outward B diffusion at the (111) facet of ferromagnetic Ni, B areal density 2.1 nm⁻², from the energetically preferred site 2.15–4.3 Å below the surface to that in the top 2.15 Å by BEEF-vdW + harmonic transition-state theory on rescaled rev-vdW-DF2 geometries and vibrations (remark: not checked against measurements) -> log₁₀ rate constant (s⁻¹) at 200 °C -1.2, log₁₀ rate constant (s⁻¹) at 300 °C 1.3, log₁₀ rate constant (s⁻¹) at 400 °C 3.1
H out-diffusion at the Ni-terminated δ-Ni2Si(100) surface, axes b < a < c, the most weakly bound atom of an adsorbed layer of 9.6 H atoms/nm² (5 per cell), with the others left on the surface, from its most stable site up to 2.15 Å deep to that on the surface, no tunneling by RPBE + harmonic transition-state theory on rescaled rev-vdW-DF2 geometries and vibrations (remark: not checked against measurements) -> log₁₀ rate constant (s⁻¹) at 200 °C 8.9, log₁₀ rate constant (s⁻¹) at 300 °C 9.6, log₁₀ rate constant (s⁻¹) at 400 °C 10.1
inward B diffusion step at the Ti5Si3(0001) surface terminated by Si and Ti, 2.1 B atoms/nm², from the lowest-energy site within 2.15 Å below the surface to the lowest-energy site at a depth of 2.15–4.3 Å by rev-vdW-DF2 + harmonic transition-state theory (remark: not checked against measurements) -> log₁₀ rate constant (s⁻¹) at 200 °C -23.1, log₁₀ rate constant (s⁻¹) at 300 °C -16.8, log₁₀ rate constant (s⁻¹) at 400 °C -12.3
H out-diffusion at Si-terminated PtSi(011), axes b < a < c, the most weakly bound atom of an adsorbed layer of 10.1 H atoms/nm² (8 per cell), with the others left on the surface, from its most stable site up to 2.37 Å deep to that on the surface, no tunneling by RPBE + harmonic transition-state theory on rescaled rev-vdW-DF2 geometries and vibrations (remark: not checked against measurements) -> log₁₀ rate constant (s⁻¹) at 200 °C 9.8, log₁₀ rate constant (s⁻¹) at 300 °C 10.4, log₁₀ rate constant (s⁻¹) at 400 °C 10.7
sulfur diffusion toward the stepped Rh(211) surface from below, areal density 1.4 S atoms/nm², from the strongest binding site no more than 2.15 Å below the surface to the strongest one on it by RPBE + harmonic transition-state theory on rescaled rev-vdW-DF2 geometries and vibrations (remark: not checked against measurements; a host atom moved far off its site; rough, as the saddle is mainly a motion of other atoms; the saddle leads to a state with a displaced host atom) -> log₁₀ rate constant (s⁻¹) at 200 °C 10.9, log₁₀ rate constant (s⁻¹) at 300 °C 11.2, log₁₀ rate constant (s⁻¹) at 400 °C 11.5
inward hopping of B at the Ru (10-10) facet, 1.4 B atoms/nm², from the lowest-energy site within 2.15 Å below the surface to the lowest-energy site at a depth of 2.15–4.3 Å by r²SCAN+rVV10 + harmonic transition-state theory on rescaled rev-vdW-DF2 geometries and vibrations (remark: not checked against measurements; a host atom moved far off its site) -> log₁₀ rate constant (s⁻¹) at 200 °C -15.3, log₁₀ rate constant (s⁻¹) at 300 °C -10.4, log₁₀ rate constant (s⁻¹) at 400 °C -6.9
B in-diffusion at Ir(211) (stepped surface), 1.4 B atoms/nm², from the lowest-energy site within 2.15 Å below the surface to the lowest-energy site at a depth of 2.15–4.3 Å by rev-vdW-DF2 + harmonic transition-state theory (remark: not checked against measurements) -> log₁₀ rate constant (s⁻¹) at 200 °C -13.4, log₁₀ rate constant (s⁻¹) at 300 °C -8.8, log₁₀ rate constant (s⁻¹) at 400 °C -5.5
inward diffusion of O at the TiN(100) surface, most weakly bound O adatom at a coverage of 5.6 atoms/nm² (4 per cell), the rest remaining adsorbed, from its most stable surface site to its most stable subsurface site within 2.15 Å of the surface by r²SCAN+rVV10 + harmonic transition-state theory on rescaled rev-vdW-DF2 geometries and vibrations (remark: not checked against measurements; metastable, as a structure with a displaced host atom lies lower; a lower route may have been missed) -> log₁₀ rate constant (s⁻¹) at 200 °C -19.8, log₁₀ rate constant (s⁻¹) at 300 °C -14.2, log₁₀ rate constant (s⁻¹) at 400 °C -10.3